HfS2 (P63/mmc, No. 194), on the lattice of TiS2 / LDA / optical reflectivity at a wavelength of 589 nm: 24.32 % / refractive index n (λ = 589 nm): 2.165 / extinction coefficient κ (λ = 589 nm): 1.194 / refractive index n (λ = 193 nm): 2.716 / extinction coefficient κ (λ = 193 nm): 1.810; vs experiment: unstrained HfS2 (P-3m1): refractive index 2.49
Mo2FeB2 (P4/mbm), +2.4% biaxial strain in the (110) plane / mBEEF / optical reflectivity at a wavelength of 589 nm: 57.01 % / refractive index n (λ = 589 nm): 3.475 / extinction coefficient κ (λ = 589 nm): 3.508 / refractive index n (λ = 193 nm): 1.770 / extinction coefficient κ (λ = 193 nm): 2.561
LuTaO4 (I41/amd, No. 141) / HSE06+BSE / optical reflectivity at a wavelength of 589 nm: 11.09 % / refractive index n (λ = 589 nm): 1.998
InAl3BAs5 (R3m, No. 160) / r²SCAN+rVV10 / optical reflectivity at a wavelength of 589 nm: 32.18 % / refractive index n (λ = 589 nm): 3.597 / extinction coefficient κ (λ = 589 nm): 0.288 / refractive index n (λ = 193 nm): 1.418 / extinction coefficient κ (λ = 193 nm): 2.739